Calculated properties

1. ScNi2Al2 (P4/nmm), Ta replacing Sc, 1/8 substitution: MS-B86bl mean density of states in a window of roughly ±0.4 eV centred on E_F 0.641 states/eV per atom